Simulation summary

* CoIr2PdSi2 (space group P3m1), -1% biaxial strain in the (0001) plane: HSE density of states within about 0.4 eV of the Fermi level 0.279 states/eV per atom, spin polarisation near the Fermi level -7.03 %, largest spin moment on one atom 2.235 μB